Task: estimate the r2SCAN result for Ca15MnS16 (space group Im-3m, #229).
Answer: modulus of rigidity (G) 43 GPa and Young's modulus of elasticity 105 GPa

Task: estimate the r2SCAN result for Zn16PoS15 (space group I-43m, #217).
Answer: modulus of rigidity (G) 34 GPa and Young's modulus of elasticity 89 GPa

Q: What does r2SCAN give for Zn16OS15 (space group I-43m, #217)?
A: The modulus of rigidity (G) is 36 GPa and the Young's modulus of elasticity is 95 GPa.

Q: What does r2SCAN give for ScAu2Al (space group Fm-3m)?
A: The modulus of rigidity (G) is 22 GPa and the Young's modulus of elasticity is 64 GPa.

Q: What does r2SCAN give for GeSi31 (space group I-43m)?
A: The modulus of rigidity (G) is 68 GPa and the Young's modulus of elasticity is 166 GPa.

Task: estimate the r²SCAN+rVV10 result for HfAu2Zn (space group Fm-3m, #225).
Answer: modulus of rigidity (G) 21 GPa and Young's modulus of elasticity 61 GPa

Q: What does r2SCAN give for Cu26Pb (space group Fm-3m, #225)?
A: The modulus of rigidity (G) is 40 GPa and the Young's modulus of elasticity is 111 GPa.

Task: estimate the r2SCAN result for ordered Ba0.0625Ca0.9375S (space group Im-3m, #229).
Answer: modulus of rigidity (G) 41 GPa and Young's modulus of elasticity 100 GPa

Q: What does r²SCAN+rVV10 give for Pa3Al (space group I4/mmm)?
A: The modulus of rigidity (G) is 55 GPa and the Young's modulus of elasticity is 140 GPa.

Task: estimate the r2SCAN result for Zn16S15Cl (space group I-43m, #217).
Answer: modulus of rigidity (G) 27 GPa and Young's modulus of elasticity 73 GPa